DFT results

According to DFT (PBEsol), the (001) surface plane of TiCuSb (I4/mmm) (t_film = 6.7 Å) has a computed E_gap of 0.00 eV.
According to HSE06 hybrid DFT, MnFe2PdNi2 (P4mm) has a computed E_gap of 0.00 eV.
According to HSE06 hybrid DFT, the (100) surface plane of SrRuIrGa2 (I-4m2) (t_film = 8.5 Å) has a computed E_gap of 0.00 eV.
At the rev-vdW-DF2 level, Y5Ir4In (P4/mmm) shows a computed E_gap of 0.00 eV.
At the vdW-DF-cx level, IrAsSe (P2_13) shows a computed E_gap of 1.38 eV.
According to OFR2, pyrochlore-type scandium pyrosilicate has a computed E_gap of 3.93 eV.
According to HISS+SOC, TiRh2 (Cmmm) has a computed E_gap of 0.00 eV.
At the HSE12s level, orthorhombic caesium lead bromide shows a computed E_gap of 3.71 eV.
According to HSE06 hybrid DFT, the (10-10) surface plane of MoNiAs (P-62m) (t_film = 10.3 Å) has a computed E_gap of 0.00 eV.
According to HSE06 hybrid DFT, a (100)-oriented film of barium aluminum sulfide (with a thickness of about 8 Å, orientation given in the ordered crystal's own axes) has a computed E_gap of 4.58 eV.
According to HSE06 hybrid DFT, the (100) surface of MgSnO2 (Ama2) (14.5 Å film) has a computed E_gap of 2.81 eV.
At the HSE06 hybrid DFT level, RuInO4 (P2/c) (remark: not the ground state) shows a computed E_gap of 1.48 eV.
At the DFT (PBEsol) level, BaTa3NbO6 (Pmmm) shows a computed E_gap of 0.00 eV.
At the HSE06 hybrid DFT level, the (100) surface plane of Zn2ZrF8 (C2/m) (t_film = 9.4 Å) shows a computed E_gap of 7.10 eV.
At the r2SCAN meta-GGA level, ordered BaIn2.5AlGa0.5 (P-4m2) shows a computed E_gap of 0.00 eV.
According to mBEEF, the (11-20) surface plane of RbPbTlBr6 (P312) (t_film = 11.3 Å) has a computed E_gap of 1.88 eV.